Computed values

When a neutral Fe-on-Ti antisite (site 3 of 3) in Ti5FeN6 (C2/m) (36-atom cell) is calculated with DFT-r2SCAN (remark: not the ground state), the mean outward displacement of first-shell atoms from the defect site is 0.055 Å and the displacement d_max of the most displaced host atom is 0.089 Å.

We ran DFT-r2SCAN on a neutral Se antisite on the Ge site (Se_Ge) in stannite Cu2MnGeSe4 (32-atom cell) and found that its mean outward displacement of first-shell atoms from the defect site is 0.186 Å and its displacement d_max of the most displaced host atom is 0.188 Å.

We ran DFT-r2SCAN on a neutral vacancy on the O sublattice (V_O) (next to 3 In and 2 Sc) in ScIn2GaO6 (No. 8) (30-atom cell) and found that its mean outward displacement of first-shell atoms from the defect site is -0.045 Å and its displacement d_max of the most displaced host atom is 0.308 Å.

When a neutral Ga antisite on the Al site (Ga_Al) in GaAlP2 (No. 11) (32-atom cell) is calculated with DFT-r2SCAN, the mean outward displacement of first-shell atoms from the defect site is -0.008 Å and the displacement d_max of the most displaced host atom is 0.017 Å.

When a neutral vacancy on the Mg sublattice (V_Mg) (site 4 of 7) in Mg14YSn (No. 38) (32-atom cell) is calculated with DFT-r2SCAN, the mean outward displacement of first-shell atoms from the defect site is -0.009 Å and the displacement d_max of the most displaced host atom is 0.140 Å.

We ran DFT-r2SCAN on a neutral vacancy on the Co sublattice (V_Co) in MnIr2Co (No. 123) (32-atom cell) and found that its mean outward displacement of first-shell atoms from the defect site is -0.037 Å and its displacement d_max of the most displaced host atom is 0.046 Å.

We ran DFT-PBEsol on a neutral vacancy on the O sublattice (V_O) (5-fold site) in GdAlO3 (No. 74) (40-atom cell) and found that its mean outward displacement of first-shell atoms from the defect site is 0.013 Å and its displacement d_max of the most displaced host atom is 0.040 Å.

When a neutral Ti-on-Ni antisite (site 4 of 4) in Ti5Ni5Ge6 (Pm) (32-atom cell) is calculated with DFT-r2SCAN, the mean outward displacement of first-shell atoms from the defect site is 0.110 Å and the displacement d_max of the most displaced host atom is 0.141 Å.